DFT results

C$_2$NTaZr$_2$ (space group No. 139), substitutional W impurity at the Zr site, 1 in 10 | DFT (r2SCAN) | substitution energy 2.56 eV
BaS$_2$Sn, (010)-cut slab, about 12 Å thick | TPSS | ionization energy 3.71 eV
Si$_2$Ta(001) surface (space group No. 139), 16.3 Å film | DFT (PBEsol) | mean distance to the nearest neighbour 2.602 Å | distance between the film's outermost nuclei 14.48 Å | shortest distance between two atoms 2.531 Å
stishovite (O$_2$Si) (space group No. 136) | LAK | electron effective mass 0.44 electron masses; vs measured: O2Si (amorphous): electron mass = 0.5 m_e (film, tunnelling effective mass, thermally grown thin oxide, Fowler-Nordheim tunnelling)
As$_4$In$_6$PSb (space group No. 8) | DFT (PBE) | energy of mixing from In3As2Sb and In3As2P in the Imm2 structure 6.158 meV/atom
O$_2$SZn$_3$(110) surface (space group No. 36), 5.1 Å film | rev-vdW-DF2 | calculated smallest direct gap 1.982 eV
BCoRe, (100)-cut slab, about 8 Å thick | PW91 | density of states within about 0.2 eV of the Fermi level 0.840 states/eV per atom
Ni$_3$Sn$_4$(001) surface (space group No. 12), 5.1 Å film | DFT (PBE) | mean distance to the nearest neighbour 2.559 Å | distance between the film's outermost nuclei 3.023 Å | shortest distance between two atoms 2.536 Å
Sb2SSeTe (space group R3m) | PBE+D3(BJ) | electron effective mass 0.12 electron masses
InAlO3 (space group Cc), (010) surface, 6.1 Å film | DFT (PBEsol) | electron affinity 4.42 eV
KNa$_2$S$_4$Sb(001) surface (space group No. 121), 3.9 Å film | DFT (PBEsol) | ionization energy 6.23 eV
ZrOs (space group Pm-3m) | DFT (PBE) | density of states within about 0.4 eV of the Fermi level 0.239 states/eV per atom
MoSi$_8$W$_3$ (space group No. 65) | MACE-MPA-0 (machine-learned potential) | volume 13.5 Å³ per atom
Co$_3$Ni$_2$Si$_{10}$ (space group No. 71) | DFT (PBE) | formation energy -0.44 eV per atom
alpha-GeSe | rev-vdW-DF2 | formation energy -0.25 eV per atom; vs measured: formation enthalpy = -50.3 kJ/mol (298.15 K)
GeSeSnTe(11$\bar{2}$0) surface (space group No. 160), 8.4 Å film | DFT (PBEsol) | calculated band gap 0.58 eV